## MgCdTe2 [R3m]
r2SCAN+rVV10+SOC results
remark: doubtful: it includes the strain energy of another functional's geometry
formation enthalpy: -0.76 eV atom⁻¹

## Ta2Ba2O7 [C2/m]
r2SCAN meta-GGA results
formation enthalpy: -3.16 eV atom⁻¹

## VPtSe4 [C2/m], sheet, 1 layer
rVV10 results
formation enthalpy: -0.33 eV atom⁻¹

## Re2SSeTe2 [P-1], two-dimensional crystal, 1 monolayer
rVV10 results
formation enthalpy: -0.16 eV atom⁻¹

## VBa2Se3S [P2_1]
r2SCAN meta-GGA results
formation enthalpy: -1.79 eV atom⁻¹

## BaPdO3 [C2/m]
HSE06 hybrid DFT results
formation enthalpy: -1.45 eV atom⁻¹

## TaCu2LiSe4 [P-42m]
SevenNet-0 (machine-learned potential) results
formation enthalpy: -0.70 eV atom⁻¹

## CaMn2Bi2 [P21/m]
HSE06 hybrid DFT results
remark: not the ground state
formation enthalpy: -0.39 eV atom⁻¹

## W2Tl2BaO8 [R-3m]
HSE06 hybrid DFT results
remark: doubtful: two programs disagree under PBEsol
formation enthalpy: -2.09 eV atom⁻¹

## PtPdLa4N4 [Cmmm]
DFT (PBEsol) results
formation enthalpy: -1.33 eV atom⁻¹

## Al2FeMn [Cmcm]
HSE06 hybrid DFT results
remark: doubtful: it includes the strain energy of another functional's geometry
formation enthalpy: 0.02 eV atom⁻¹

## SnHg2GeAs3P [P1]
r2SCAN meta-GGA results
formation enthalpy: -0.01 eV atom⁻¹

## TiHfGe4 [C2/m]
DFT (PBEsol) results
formation enthalpy: -0.36 eV atom⁻¹

## Au2Sr2Sb [P4/mbm]
DFT (PBEsol) results
formation enthalpy: -0.75 eV atom⁻¹

## BiPd2Sr [Pna2_1]
PET-OMAD-S (machine-learned potential) results
formation enthalpy: -0.63 eV atom⁻¹

## Ti6AlAs2 [P-62m]
MACE-MPA-0 (machine-learned potential) results
formation enthalpy: -0.62 eV atom⁻¹